Computed values

| Crystal | Symmetry | Theory | Shear modulus [GPa] | Young's modulus [GPa] | Poisson ratio | Density [g/cm³] | Hydrostatic bulk modulus [GPa] | Universal anisotropy index |
|---|---|---|---|---|---|---|---|---|
| K2IrCl5·H2O | Pnma, #62 | r2SCAN | 8.5 | 21.9 | 0.30 | 3.31 | 17.5 | 0.98 |